DFT results

V5W4 (space group I4/mmm, tetragonal) / r²SCAN / volumetric mass density: 12.65 g/cm^3 / avg. NN distance rNN: 2.641 Å / unit-cell parameter a: 9.193 Å / cell parameter along the c axis: 3.075 Å / mean V–neighbor distance (14 nearest neighbors): 2.829 Å
PtSTe (space group Cm) / r²SCAN+D3(BJ) / volumetric mass density: 8.571 g/cm^3 / avg. NN distance rNN: 2.487 Å / unit-cell parameter a: 12.84 Å / b lattice parameter: 3.774 Å / cell parameter along the c axis: 8.709 Å / β (conventional cell): 102.3 deg
CrMn3MoV (space group I4/mmm, tetragonal) / r²SCAN (remark: doubtful: the cells may be in different spin or electronic states, so their differences needn't come from the stated change) / volumetric mass density: 6.937 g/cm^3 / avg. NN distance rNN: 2.638 Å / unit-cell parameter a: 4.262 Å / cell parameter along the c axis: 19.17 Å / mean Cr–neighbor distance (8 nearest neighbors): 2.704 Å / mean Mo–neighbor distance (8 nearest neighbors): 2.704 Å
B4LaLuRh5 (space group Fmm2, orthorhombic) / r²SCAN / volumetric mass density: 9.564 g/cm^3 / avg. NN distance rNN: 2.284 Å / unit-cell parameter a: 5.461 Å / b lattice parameter: 9.809 Å / cell parameter along the c axis: 11.30 Å / mean La–neighbor distance (21 nearest neighbors): 3.211 Å
Ca2CdGe2Hg (space group P-4m2, tetragonal) / r²SCAN / volumetric mass density: 6.249 g/cm^3 / avg. NN distance rNN: 2.940 Å / mean Hg–neighbor distance (12 nearest neighbors): 3.092 Å / mean Cd–neighbor distance (12 nearest neighbors): 3.092 Å
Zr3Ti5Au2Ag2 (space group Imm2) / r²SCAN / volumetric mass density: 8.322 g/cm^3 / avg. NN distance rNN: 2.879 Å / unit-cell parameter a: 4.364 Å / b lattice parameter: 4.378 Å / cell parameter along the c axis: 23.45 Å / mean Zr–neighbor distance (12 nearest neighbors): 3.001 Å
S8Ta3V2 (space group C2/m, monoclinic) / r²SCAN / volumetric mass density: 6.259 g/cm^3 / avg. NN distance rNN: 2.423 Å / unit-cell parameter a: 11.41 Å / b lattice parameter: 7.054 Å / cell parameter along the c axis: 8.158 Å / β (conventional cell): 133.3 deg
SnSO (space group Imma) / r²SCAN / volumetric mass density: 4.967 g/cm^3 / avg. NN distance rNN: 2.249 Å / unit-cell parameter a: 6.685 Å / b lattice parameter: 7.335 Å / cell parameter along the c axis: 9.096 Å / mean S–neighbor distance (3 nearest neighbors): 2.539 Å [experiment: SnSO (phase not stated): density = 5.31 g/cm³ (experimental, not X-ray)]
C2Co11NiZn4 (space group I4mm, tetragonal) / GGA-PBEsol / volumetric mass density: 8.776 g/cm^3 / avg. NN distance rNN: 2.126 Å / unit-cell parameter a: 5.204 Å / cell parameter along the c axis: 13.87 Å / average distance from Ni to the nearest atom: 1.882 Å / average distance from Co to the nearest atom: 2.057 Å
Co5NiSi6Zr (space group Cmm2, orthorhombic) / GGA-PBEsol / volumetric mass density: 6.661 g/cm^3 / avg. NN distance rNN: 2.351 Å / unit-cell parameter a: 4.866 Å / b lattice parameter: 8.370 Å / cell parameter along the c axis: 7.505 Å / mean Co–neighbor distance (10 nearest neighbors): 2.409 Å
As4Ir4Se3Te (space group R3, rhombohedral) / HSE / volumetric mass density: 11.01 g/cm^3 / avg. NN distance rNN: 2.454 Å / unit-cell parameter a: 8.526 Å / cell parameter along the c axis: 10.30 Å / mean Te–neighbor distance (4 nearest neighbors): 2.556 Å / mean Se–neighbor distance (4 nearest neighbors): 2.507 Å
Ge3Hg4SnSr6 (space group C2, monoclinic) / GGA-PBEsol / volumetric mass density: 6.558 g/cm^3 / avg. NN distance rNN: 2.973 Å / unit-cell parameter a: 6.543 Å / b lattice parameter: 19.70 Å / cell parameter along the c axis: 6.543 Å / β (conventional cell): 92.01 deg